First-principles data

When a bilayer of GaSe-type Ga2SSe (S-Ga-Ga-Se from the bottom) on GaS midway between AbbA BccB and AbbA CaaC stacking (anion positions in capital letters, lowest plane first, strained to remove the lattice mismatch) is calculated with LDA (remark: not checked against measurements), the relative energy with respect to AbbA BccB stacking is 14.58 meV per unit cell, the interlayer spacing d (between the facing atomic planes) is 3.135 angstrom and the potential step ΔV (upper minus lower vacuum) is 211.1 mV.
When a parallel GaS bilayer in AbbA AbbA stacking (with -4% biaxial strain applied, stacking notation starts at the bottom, capitals mark anions) is calculated with HSE06-D3(BJ) on r²SCAN+rVV10 geometries (remark: not checked against measurements; sensitive to the layer spacing, which this method didn't relax), the relative energy with respect to AbbA BccB stacking is 80.15 meV per unit cell.
When a parallel bilayer of GaSe-type GaTe in AbbA AbbA stacking (site order: bottom to top, uppercase = anion) is calculated with r²SCAN+rVV10 (remark: not checked against measurements), the relative energy with respect to AbbA BccB stacking is 81.28 meV per unit cell and the interlayer spacing d (between the facing atomic planes) is 4.325 angstrom.
We ran optB86b-vdW on a bilayer of GaSe-type GaInS2 (S-In-Ga-S from the bottom) on GaSe midway between AbbA BccB and AbbA CaaC stacking (sites lettered from the bottom, anions in capitals, strained to a common lattice) (remark: not checked against measurements; sensitive to the choice of valence shells) and found that its relative energy with respect to AbbA BccB stacking is 14.02 meV per unit cell and its interlayer spacing d (between the facing atomic planes) is 3.214 angstrom.